{"compound": "TaN(001)/amorphous HfO2/TaN(001) with an excess of 4.8 O atoms nm⁻²", "system": "Ta atom (bonded to 5 N at 2.22 to 2.29 Å; 4.5 Å into the electrode from the electrode's outer plane) in a stack", "method": "r2SCAN ΔSCF", "remark": "atoms' shifts narrowly missed their lab check; one small model of the interface; the stack has a lower, rebuilt form", "difference of the Ta 4f binding energy from that of gaseous TaF5 (the solid's counted from the Fermi level, and the gas's from the vacuum level) [eV]": -12.14, "core-level Ta 4f binding-energy shift (relative to the mean line inside the electrode) [eV]": -0.28}